DFT results

scalar-relativistic r2SCAN predicts that an isolated F⁰–Mo⁰ atom pair (lowest state found, a positive value means Mo is the positive end of the dipole) has a dipole moment μ at an interatomic distance of 1.1 Å of -3.24 D, a dipole moment μ at an interatomic distance of 1.2 Å of -2.54 D, a dipole moment μ at an interatomic distance of 1.3 Å of -1.78 D, a dipole moment μ at an interatomic distance of 1.4 Å of -1.39 D, a dipole moment μ at an interatomic distance of 1.5 Å of -0.33 D and a dipole moment μ at an interatomic distance of 1.6 Å of 0.64 D.
PBE0-D3(BJ) gives gaseous SnCl3(OAc) a magnitude of the dipole moment of 4.28 D, an ε$_{HOMO}$ of -9.14 eV, a computed HOMO-LUMO energy gap of 6.51 eV, an E$_{ZPE}$ of 145.2 kJ mol⁻¹, a standard-state entropy at 298 K of 448 J/(mol K) and a strongest IR band position (harmonic) of 1484 cm-1.
ωB97M-V without VV10//ωB97X-D3(BJ) gives gaseous Rh(CO) (name: carbonylrhodium) a magnitude of the dipole moment of 3.10 D.
PBE0-D3(BJ) predicts that gaseous SiBr(NMe2)3 has a magnitude of the dipole moment of 2.57 D, an ε$_{HOMO}$ of -6.44 eV, a computed HOMO-LUMO energy gap of 6.13 eV, an E$_{ZPE}$ of 657.5 kJ mol⁻¹, a standard-state entropy at 298 K of 547 J/(mol K) and a strongest IR band position (harmonic) of 2992 cm-1.
ωB97M-V without VV10//ωB97X-D3(BJ) predicts that gaseous RuCl(CO)3 (name: tricarbonylchlororuthenium) has a magnitude of the dipole moment of 3.25 D.
ωB97X-D3(BJ) gives gaseous Hf(OSi(OSiH3)3)CpCl2 a permanent electric dipole moment (μ) of 3.21 D.
ωB97X-D3(BJ) gives gaseous Mo(C2H5)Cl4 a permanent electric dipole moment (μ) of 3.54 D.
scalar-relativistic r2SCAN predicts that an isolated Ne⁰–Ca⁰ atom pair (lowest state found, a positive value means Ca is the positive end of the dipole) has a dipole moment μ at an interatomic distance of 0.125 Å of 4.90 D, a dipole moment μ at an interatomic distance of 0.15 Å of 4.71 D, a dipole moment μ at an interatomic distance of 0.2 Å of 4.49 D, a dipole moment μ at an interatomic distance of 0.25 Å of 3.76 D, a dipole moment μ at an interatomic distance of 0.3 Å of 1.35 D and a dipole moment μ at an interatomic distance of 0.35 Å of -1.11 D.
PBE0-D3(BJ) predicts that gaseous Al(iPr-amd)(CH3)2 (iPr-amd: N,N'-diisopropylacetamidinate) has a μ$_{D}$ of 3.86 D, an ε$_{HOMO}$ of -6.17 eV, a computed HOMO–LUMO energy gap of 5.78 eV, a ZPVE of 829.9 kJ mol⁻¹ and a S$_{m}$° (T = 298 K) of 579 J/(mol K).
ωB97M-V without VV10//ωB97X-D3(BJ) predicts that gaseous N2H2 (name: diazene) has a magnitude of the dipole moment of 0.00 D and an α$_{iso}$ (static, electronic) of 2.79 Å^3.
ωB97M-V without VV10//ωB97X-D3(BJ) predicts that gaseous SH(NEt2) (name: (diethylamido)hydridosulfur) has a magnitude of the dipole moment of 1.64 D.
ωB97M-V without VV10//ωB97X-D3(BJ) gives gaseous B2(OH)4 (name: tetrahydroxydiboron) a magnitude of the dipole moment of 0.00 D and an α$_{iso}$ (static, electronic) of 6.76 Å^3.